Relaxed structures from a DFT study of these cases:
- tricarbonyl(trimethylenemethane)ruthenium adsorbed on a full inhibitor layer of butylsilane (bound by SiH3(nBu) → SiC4H11* + ½ H2; 5.6 per nm²) on bare TiN(100)
- the reaction Ru(tmm)(CO)3 → Ru(tmm)(CO)2* + CO* (Ru(tmm)(CO)3 = tricarbonyl(trimethylenemethane)ruthenium) at a full inhibitor layer of butylsilane (bound by SiH3(nBu) → SiC4H11* + ½ H2; 5.6 per nm²) on bare TiN(100)
- the reaction [C4H11Si]* + Ru(tmm)(CO)3 → [C4H11Si]Ru(tmm)(CO)2* + CO (Ru(tmm)(CO)3 = tricarbonyl(trimethylenemethane)ruthenium) at a full inhibitor layer of butylsilane (bound by SiH3(nBu) → SiC4H11* + ½ H2; 5.6 per nm²) on bare TiN(100)
- tricarbonyl(trimethylenemethane)ruthenium adsorbed on a full inhibitor layer of butylsilane (bound by SiH3(nBu) → SiC4H11* + ½ H2; 5.6 per nm²), less one molecule per cell, on bare TiN(100)
- the reaction Ru(tmm)(CO)3 → Ru(tmm)(CO)2* + CO* (Ru(tmm)(CO)3 = tricarbonyl(trimethylenemethane)ruthenium) at a full inhibitor layer of butylsilane (bound by SiH3(nBu) → SiC4H11* + ½ H2; 5.6 per nm²), less one molecule per cell, on bare TiN(100)
- the reaction [C4H11Si]* + Ru(tmm)(CO)3 → [C4H11Si]Ru(tmm)(CO)2* + CO (Ru(tmm)(CO)3 = tricarbonyl(trimethylenemethane)ruthenium) at a full inhibitor layer of butylsilane (bound by SiH3(nBu) → SiC4H11* + ½ H2; 5.6 per nm²), less one molecule per cell, on bare TiN(100)

They can include metastable forms and reference structures, such as a clean host or a free molecule. Learned potentials proposed many of the starting structures, and made any amorphous part.

A slab (C43H105N80O3RuSi9Ti80), relaxed in r2SCAN+rVV10 with the first 80 atoms held:
321
Lattice="13.3585 0 0 0 13.3585 0 0 0 32.5" pbc="T T F"
N 0 0 6
N 6.679 0 6
Ti 4.676 0.668 6
Ti 11.355 0.668 6
N 2.672 1.336 6
N 9.351 1.336 6
Ti 0.668 2.004 6
Ti 7.347 2.004 6
N 5.343 2.672 6
N 12.023 2.672 6
Ti 3.34 3.34 6
Ti 10.019 3.34 6
N 1.336 4.008 6
N 8.015 4.008 6
Ti 6.011 4.676 6
Ti 12.691 4.676 6
N 4.008 5.343 6
N 10.687 5.343 6
Ti 2.004 6.011 6
Ti 8.683 6.011 6
N 0 6.679 6
N 6.679 6.679 6
Ti 4.676 7.347 6
Ti 11.355 7.347 6
N 2.672 8.015 6
N 9.351 8.015 6
Ti 0.668 8.683 6
Ti 7.347 8.683 6
N 5.343 9.351 6
N 12.023 9.351 6
Ti 3.34 10.019 6
Ti 10.019 10.019 6
N 1.336 10.687 6
N 8.015 10.687 6
Ti 6.011 11.355 6
Ti 12.691 11.355 6
N 4.008 12.023 6
N 10.687 12.023 6
Ti 2.004 12.691 6
Ti 8.683 12.691 6
Ti 0 0 8.112
Ti 6.679 0 8.112
N 4.676 0.668 8.112
N 11.355 0.668 8.112
Ti 2.672 1.336 8.112
Ti 9.351 1.336 8.112
N 0.668 2.004 8.112
N 7.347 2.004 8.112
Ti 5.343 2.672 8.112
Ti 12.023 2.672 8.112
N 3.34 3.34 8.112
N 10.019 3.34 8.112
Ti 1.336 4.008 8.112
Ti 8.015 4.008 8.112
N 6.011 4.676 8.112
N 12.691 4.676 8.112
Ti 4.008 5.343 8.112
Ti 10.687 5.343 8.112
N 2.004 6.011 8.112
N 8.683 6.011 8.112
Ti 0 6.679 8.112
Ti 6.679 6.679 8.112
N 4.676 7.347 8.112
N 11.355 7.347 8.112
Ti 2.672 8.015 8.112
Ti 9.351 8.015 8.112
N 0.668 8.683 8.112
N 7.347 8.683 8.112
Ti 5.343 9.351 8.112
Ti 12.023 9.351 8.112
N 3.34 10.019 8.112
N 10.019 10.019 8.112
Ti 1.336 10.687 8.112
Ti 8.015 10.687 8.112
N 6.011 11.355 8.112
N 12.691 11.355 8.112
Ti 4.008 12.023 8.112
Ti 10.687 12.023 8.112
N 2.004 12.691 8.112
N 8.683 12.691 8.112
N 6.677 0.007 10.24
N 13.352 0.005 10.246
Ti 4.68 0.695 10.222
Ti 11.354 0.675 10.239
N 2.668 1.343 10.236
Ti 0.663 2.027 10.24
Ti 7.352 2 10.244
N 12.016 2.681 10.246
Ti 3.341 3.345 10.242
Ti 10.013 3.346 10.239
N 8.016 4.01 10.245
Ti 6.012 4.667 10.235
Ti 12.689 4.688 10.247
N 4.005 5.345 10.239
Ti 8.682 6.017 10.24
N 6.684 6.673 10.248
Ti 4.687 7.332 10.233
Ti 11.356 7.348 10.249
N 2.669 8.015 10.23
N 9.352 8.022 10.246
Ti 0.652 8.698 10.239
Ti 7.356 8.681 10.219
N 5.343 9.358 10.24
N 12.015 9.354 10.249
Ti 3.317 10.014 10.228
Ti 10.015 10.032 10.242
N 1.33 10.701 10.236
N 8.021 10.686 10.247
Ti 6.043 11.366 10.221
Ti 12.686 11.359 10.237
N 4.008 12.032 10.24
N 10.684 12.032 10.241
Ti 1.979 12.713 10.22
Ti 8.678 12.699 10.239
N 9.352 1.335 10.256
N 5.349 2.669 10.252
N 1.339 4.017 10.258
N 10.684 5.343 10.259
Ti 1.992 6.014 10.294
N 0 6.688 10.262
Ti 5.355 9.367 12.232
Ti 4.006 12.015 12.224
Ti 6.659 0.001 12.322
N 4.647 0.647 12.3
N 11.379 0.684 12.32
Ti 2.673 1.345 12.308
N 0.636 1.992 12.338
N 7.374 2.01 12.334
Ti 11.993 2.688 12.326
N 3.377 3.343 12.319
N 9.986 3.323 12.315
Ti 7.986 4.026 12.324
N 5.992 4.647 12.315
N 12.714 4.697 12.34
Ti 4.09 5.303 12.27
N 8.703 6.027 12.33
Ti 13.264 6.736 12.331
N 11.318 7.338 12.339
Ti 9.346 8.028 12.321
Ti 2.705 8.127 12.253
N 0.689 8.717 12.317
N 7.313 8.669 12.296
N 10.037 10.041 12.324
Ti 1.315 10.733 12.302
N 12.661 11.345 12.318
Ti 10.677 12.038 12.318
N 2.034 12.71 12.299
N 8.65 12.673 12.311
Ti 0.003 0.022 12.382
Ti 9.35 1.341 12.4
Ti 5.349 2.634 12.411
Ti 1.297 3.929 12.376
Ti 10.667 5.334 12.406
Ti 6.686 6.704 12.382
N 4.677 7.364 12.358
Ti 12.011 9.382 12.397
N 3.348 10.05 12.354
Ti 8.008 10.699 12.382
N 6.003 11.357 12.365
N 1.991 6.037 12.608
H 10.504 12.196 14.244
H 6.496 0.151 14.28
H 2.467 1.518 14.267
H 11.791 2.876 14.272
H 7.776 4.239 14.289
H 3.798 5.448 14.333
Si 2.449 6.163 14.3
H 9.063 8.234 14.281
H 2.856 8.785 14.265
H 1.258 10.966 14.307
H 13.213 7.063 14.382
Si 9.804 0.154 14.743
Si 1.746 2.825 14.748
Si 7.019 5.536 14.733
Si 8.336 9.543 14.731
Si 0.422 12.24 14.733
Si 5.764 1.451 14.782
Si 11.004 4.14 14.774
Si 12.279 8.28 14.796
C 2.797 7.909 14.932
H 5.208 10.322 14.918
H 3.457 10.612 15.057
H 4.94 7.717 15.165
H 0.51 2.189 15.298
H 9.801 3.396 15.278
H 5.79 4.861 15.275
H 1.596 5.547 15.331
H 11.138 7.437 15.283
H 7.094 8.882 15.263
H 12.629 11.485 15.314
H 4.602 0.706 15.389
H 8.628 12.818 15.358
H 1.923 8.143 15.545
C 4.377 10.445 15.624
H 11.824 1.15 15.832
H 7.775 2.457 15.834
C 4.066 7.918 15.799
H 2.443 13.161 15.859
H 3.652 3.862 16.022
H 8.903 6.596 15.978
H 10.228 10.588 15.967
H 12.83 5.197 16.127
C 11.009 0.499 16.172
C 6.929 1.876 16.223
H 0.605 9.522 16.19
H 4.577 11.364 16.176
C 1.435 12.891 16.198
C 2.834 3.175 16.271
C 12.039 4.469 16.337
C 8.039 5.986 16.264
C 9.385 9.949 16.259
C 13.074 8.921 16.4
H 11.471 12.89 16.409
H 0.955 0.485 16.454
H 3.318 2.221 16.513
H 4.026 7.094 16.523
C 4.266 9.236 16.545
H 7.349 0.927 16.574
H 12.547 3.524 16.565
H 9.818 9.006 16.618
H 8.442 5.05 16.668
H 12.334 9.639 16.775
H 6.817 7.633 16.947
H 8.178 11.561 17.047
H 5.897 3.579 17.08
H 0.713 7.125 17.076
H 5.172 9.159 17.155
H 9.98 2.059 17.264
H 1.604 4.636 17.315
C 7.221 6.695 17.343
H 3.439 9.38 17.25
H 2.141 11.152 17.278
C 10.386 1.059 17.447
C 6.296 2.611 17.405
H 10.82 5.911 17.401
C 8.601 10.61 17.392
C 2.089 3.672 17.512
C 13.354 7.861 17.461
C 1.51 12.03 17.454
C 11.238 4.911 17.563
H 6.351 6.08 17.611
H 12.432 7.302 17.649
H 9.533 0.438 17.749
H 10.372 4.253 17.704
H 7.747 9.977 17.67
H 0.516 11.643 17.707
H 5.437 2.041 17.78
H 1.272 2.979 17.755
O 5.853 12.616 18.098
H 8.171 3.343 18.157
H 12.237 1.743 18.295
H 8.884 7.624 18.334
H 10.325 11.468 18.337
H 3.021 13.252 18.396
H 3.843 4.469 18.471
C 11.386 1.12 18.598
C 7.281 2.837 18.55
C 8.021 7.002 18.605
H 1.415 9.011 18.611
C 9.46 10.86 18.628
C 5.454 11.682 18.589
C 3.001 3.813 18.726
H 12.991 5.466 18.683
C 2.05 12.814 18.651
H 11.795 0.115 18.769
C 12.067 4.904 18.846
C 0.514 8.412 18.791
H 1.375 0.296 18.853
H 7.631 1.865 18.918
H 3.447 2.836 18.949
H 8.436 6.069 19.003
H 9.866 9.903 18.976
H 12.558 10.142 18.996
H 12.38 3.877 19.061
H 6.771 8.64 19.297
H 6.383 4.639 19.356
H 0.825 7.573 19.423
C 12.841 9.241 19.546
H 8.328 12.517 19.45
H 10.332 2.641 19.726
C 6.7 3.651 19.699
C 7.191 7.702 19.671
H 11.93 8.661 19.713
H 1.885 5.349 19.773
H 11.02 6.515 19.849
H 2.94 11.172 19.765
C 8.707 11.54 19.763
H 4.773 0.971 19.943
C 10.774 1.654 19.885
C 2.177 11.939 19.889
C 2.284 4.348 19.957
C 11.317 5.48 20.038
H 6.352 7.078 19.991
H 5.83 3.158 20.136
H 7.852 10.939 20.085
H 1.236 11.443 20.135
H 9.98 0.994 20.242
H 1.439 3.709 20.23
H 10.404 4.915 20.243
H 7.433 3.797 20.496
H 13.217 9.55 20.523
H 7.78 7.94 20.559
H 9.349 11.695 20.633
H 11.517 1.745 20.682
H 6.262 0.263 20.758
C 5.231 0.584 20.847
H 2.953 4.408 20.818
H 2.361 12.605 20.777
H 11.928 5.465 20.944
H 2.868 1.765 21.34
O 5.626 10.042 21.7
C 4.931 10.956 21.774
Ru 3.902 12.525 21.98
C 4.759 1.042 22.11
C 3.374 1.352 22.206
C 5.262 0.263 23.221
H 2.956 1.609 23.171
H 6.286 13.269 23.18
C 2.797 11.839 23.349
H 4.882 0.472 24.213
O 2.175 11.464 24.239
